DFT results

With r2SCAN, we obtain for MoPt (space group Pmma, No. 51) a bulk modulus of 297 GPa. With PBEsol, we obtain for Ru3Sc5 (space group P63/mcm, No. 193) a bulk modulus of 107 GPa. Experimentally, Li2O (Fm-3m) has a density of 2.013 g/cm³ (298 K) and a cohesive energy of 279.7 kcal/mol (experimental atomization energy per formula unit). Calculations on lithium oxide (space group Fm-3m, No. 225) with r²SCAN+rVV10 yield a density of 2.08 g/cm³, an energy above competing phases of -737 meV/atom and a cohesive energy of 4.03 eV/atom. With HSE06, we obtain for O6Pt3Sr (space group Cmmm, No. 65) a calculated band gap of 0.95 eV. With DD-RSH-CAM, as a correction to r²SCAN+rVV10, we obtain for the (100) Ag2SSnTe2 surface (space group Cmc21, No. 36) an ionisation energy by DD-RSH-CAM of 5.28 eV and an electron affinity by DD-RSH-CAM of 4.44 eV. Calculations on Ge3NiSr2 (space group Fmmm, No. 69) with r2SCAN yield a formation energy of -0.62 eV per atom. Calculations on Lu2MgTe4 (space group P2/m, No. 10) with r²SCAN+rVV10 yield a shear modulus of 27 GPa and a Young's modulus of 68 GPa. Calculations on BaYCuS3 (space group Cmcm) with HSE06 yield a calculated least direct gap of 2.40 eV, a calculated band gap with spin-orbit coupling of 2.14 eV, a density of 4.61 g/cm³ and an energy above competing phases of -58 meV/atom. With PBEsol, we obtain for hexagonal perovskite Ba3Ir2MgO9 a magnetic moment of 0.00 μB per atom. With r²SCAN+rVV10, we obtain for BiS6Sb3 (space group Pmc21, No. 26) a magnetic moment of 0.00 μB per atom. Calculations on InS3Sc (space group C2/m, No. 12) with r2SCAN yield a shear modulus of 31 GPa and a Young's modulus of 76 GPa. Calculations on Cu8In7Mg16Se32Ta (space group P1, No. 1) with r²SCAN+rVV10 yield a volume of 25.1 Å³ per atom. With r²SCAN, with faces that a learned potential relaxed and DFT didn't, we obtain for GaAl(PO4)2 (space group P3221) a formation energy of a 5 nm particle, from slabs that a learned potential relaxed and DFT didn't of -2.467 eV per atom. With r²SCAN+rVV10, we obtain for Mg4Mo2O9 (space group C2/c, No. 15) a volume of 10.5 Å³ per atom. With an optimally tuned hybrid (PBE-based), we obtain for cubic zinc telluride a tuned share of exact exchange at short range of 31.2 % and a spread of the Wannier function that it's tuned on of 3.53 Å². With r2SCAN, we obtain for NP2Zr6 (space group C2/m, No. 12) an elongation of the equilibrium shape of 1.04, a flatness of the equilibrium shape of 1.07, a share of the equilibrium shape on its main form of face of 36.4 %, a mean surface energy of the equilibrium shape of 1.83 J/m², a formation energy of a 5 nm particle of -0.993 eV per atom and a sphericity of the equilibrium shape of 0.93. With r2SCAN, we obtain for the (100) Co4Pt surface (space group I4/m, No. 87) a surface energy of 2.29 J/m². With HSE06, we obtain for SrMg5P4 (space group P-3m1) a formation energy of -0.91 eV per atom. Calculations on the (10-10) In2Te surface (space group P-3m1, No. 164) with r2SCAN yield a surface energy of 0.25 J/m². With r2SCAN, we obtain for the (221) surface of LiAg3 (space group Pm-3m) a surface energy of 0.94 J/m². With r2SCAN, we obtain for CrIr7 (space group Fm-3m, No. 225) a shear modulus of 229 GPa and a Young's modulus of 563 GPa. Calculations on As16BiSn8Zn7 (space group P1, No. 1) with HSEsol yield a density of 5.73 g/cm³. Calculations on pyrite-type CdS2 with derived from HSE06, and from the study of doping limits (r²SCAN, against HSE06's band edges) yield a span between the two doping limits of 1.72 eV. With HSE06, we obtain for O6Sn2Ti (space group P42/mnm, No. 136) a least vertical distance from the electrons' band to the next, near its edge, in HSE06, up to 5 eV of 0.96 eV. Calculations on Sc3GaN2 (space group P63/mmc) with r²SCANh yield a magnetic moment of 0.00 μB per atom. With r2SCAN, we obtain for dilute-limit B incorporation in Hf3InN2 (space group P63/mmc, No. 194) a heat of solution of B on N's site of -1.46 eV, a heat of solution of B on N's site at saturation of -0.01 eV and a change of volume by one atom of B on N's site of 6.1 Å³. With r2SCAN, we obtain for W3P (space group I-42m) a density of 16.63 g/cm³, an energy above competing phases of 104 meV/atom, a cohesive energy of 6.93 eV/atom and a states at Fermi level of 0.57 per eV per atom. With r²SCAN+rVV10, we obtain for La3SnTe2 (space group C2/c) a bulk modulus of 56 GPa. With r2SCAN, we obtain for I4NbORb (space group C2, No. 5) a bulk modulus of 9 GPa. With HSEsol, we obtain for Al4Cu8In4OTe15 (space group P1, No. 1) a density of 5.71 g/cm³ and an energy above competing phases of 100 meV/atom. With r2SCAN, we obtain for the (110) surface of Sc2MgIr3 (space group Cmmm) a work function of 3.87 eV. Experiment gives MgTe (phase not stated) a density of 3.86 g/cm³ (hexagonal) and a cohesive energy of 132 kcal/mol (four-coordinate structure). Calculations on magnesium telluride (space group F-43m, No. 216) with r²SCAN+rVV10 yield a density of 3.78 g/cm³ and a cohesive energy of 3.19 eV/atom.